Cs2WO(O2)F4 (P-1); r2SCAN+rVV10; ρ: 5.45 g/cm3; energy above the convex hull of competing phases: 65 meV atom⁻¹; cohesive energy (E<sub>coh</sub>): 4.80 eV per atom